Computed values

compound, case, theory, remark, mean energy of the third-lowest majority-spin W d level in the conduction band (above the valence band edge) [eV], bottom of the third-lowest majority-spin W d level in the conduction band (above the valence band edge) [eV], top of the third-lowest majority-spin W d level in the conduction band (above the valence band edge) [eV], filling of the third-lowest majority-spin W d level in the conduction band [%], share on W of the third-lowest majority-spin W d level in the conduction band [%]
"W-substituted SnO₂ (P42/mnm, 3.12% of the Sn sublattice, dopant concentration 8.6×10²⁰ cm⁻³)", "periodic dopants in the neutral charge state, lattice vectors of the r2SCAN-relaxed undoped host, spin-orbit effects omitted", TASK on r2SCAN geometries, "not checked against measurements; dopant states pin the Fermi level, so the carrier count is an estimate", 3.83, 3.82, 3.84, 0.0, 75